DFT results

formula	space group	case	method	result
Ba2TiRuO6	P4/mmm	neutral O vacancy (next to 2 Ru), 40-atom cell	r2SCAN meta-GGA	mean outward shift of the defect site's first shell of neighbours 0.005 Å; largest shift of a host atom 0.098 Å
Ga4Al3P7	Imm2	neutral antisite phosphorus on the aluminum sublattice (site 1 of 2), 28-atom supercell	r2SCAN meta-GGA	mean outward shift of the defect site's first shell of neighbours 0.051 Å; largest shift of a host atom 0.062 Å
Ti5NbC2N4	P3m1	neutral Ti vacancy (site 5 of 5), 48-atom cell	r2SCAN meta-GGA	mean outward shift of the defect site's first shell of neighbours 0.082 Å; largest shift of a host atom 0.119 Å
YCu2Bi2Te2O4	I4/mmm	neutral antisite copper on the tellurium sublattice, 33-atom supercell	r2SCAN+D3(BJ)	mean outward shift of the defect site's first shell of neighbours -0.057 Å; largest shift of a host atom 0.122 Å
Hf3W3C4Si2	P3m1	neutral antisite tungsten on the hafnium sublattice (site 2 of 3), 48-atom supercell	r2SCAN meta-GGA	mean outward shift of the defect site's first shell of neighbours -0.022 Å
SnGe4S2Se3	R3m	neutral antisite selenium on the tin sublattice, 40-atom supercell	DFT (PBEsol)	mean outward shift of the defect site's first shell of neighbours 0.148 Å; largest shift of a host atom 0.279 Å
Co2Ga2Sn	P-3m1	neutral Co vacancy, 30-atom cell	DFT (PBEsol)	mean outward shift of the defect site's first shell of neighbours 0.003 Å; largest shift of a host atom 0.118 Å
Ru2NiCuAl2	P4mm	neutral nickel monovacancy, 24-atom supercell	r2SCAN meta-GGA	mean outward shift of the defect site's first shell of neighbours -0.033 Å; largest shift of a host atom 0.135 Å
CaWO4	C2/c	neutral W vacancy, 24-atom cell	r2SCAN meta-GGA	mean outward shift of the defect site's first shell of neighbours 0.581 Å; largest shift of a host atom 1.069 Å
HgZn5S4Se2	P1	neutral Hg-on-S antisite (site 1 of 4), 24-atom cell	r2SCAN meta-GGA	mean outward shift of the defect site's first shell of neighbours 0.177 Å; largest shift of a host atom 0.522 Å
Co4Cu	I4/mmm	neutral copper monovacancy, 25-atom supercell	r2SCAN meta-GGA	mean outward shift of the defect site's first shell of neighbours -0.032 Å; largest shift of a host atom 0.042 Å
NbW3MoC5	P3m1	neutral carbon monovacancy (site 2 of 5), 40-atom supercell	r2SCAN meta-GGA	mean outward shift of the defect site's first shell of neighbours 0.026 Å; largest shift of a host atom 0.053 Å
Zr3InCN	P-3m1	neutral nitrogen monovacancy, 36-atom supercell	r2SCAN meta-GGA	mean outward shift of the defect site's first shell of neighbours 0.065 Å; largest shift of a host atom 0.075 Å
HfRu3C	Pm-3m	neutral carbon monovacancy, 40-atom supercell	r2SCAN meta-GGA	mean outward shift of the defect site's first shell of neighbours -0.008 Å; largest shift of a host atom 0.077 Å
In3Ga3As4Sb2	Pm	neutral indium monovacancy (site 3 of 3), 24-atom supercell	r2SCAN meta-GGA	mean outward shift of the defect site's first shell of neighbours -0.332 Å; largest shift of a host atom 0.507 Å
Ca3Sn	P63/mmc	neutral antisite calcium on the tin sublattice, 24-atom supercell	r2SCAN meta-GGA	mean outward shift of the defect site's first shell of neighbours 0.104 Å; largest shift of a host atom 0.136 Å